Computed values

Calculations on O_i near the o-Hf0.5Zr0.5O2(100)/a-SiO2 interface (0.5 Å into the amorphous SiO2 from interface 2, bonded to 1 O + 1 Zr at charge 0, bonded to 1 Hf + 1 Si + 1 Zr at charge -2) with DFT (r2SCAN) (remark: one site in one model; a metastable level in HSE06; the defect moves or rebonds away from this site; the same calculation in HSE06 missed its lab check) yield a (0/-1) charge transition level above the VBM of orthorhombic Hf0.5Zr0.5O2 of 0.85 eV and a (-1/-2) charge transition level above the VBM of orthorhombic Hf0.5Zr0.5O2 of 0.90 eV.

With HSE06-D3(BJ)//r2SCAN+rVV10, we obtain for the reaction Zr(tfac)4* + 4 H* (on O) → Zr vacancy holding 4 H + Zr(tfac)4(g) (tfac = trifluoroacetylacetonate) at a top Zr atom (originally bonded to 6 O) on ZrO2(-111) (monoclinic phase, bare surface) (1.33 nm² cell) (remark: not checked against measurements; a state may be metastable; crowded by its periodic images) a ΔE_des of the etch product of 4.60 eV.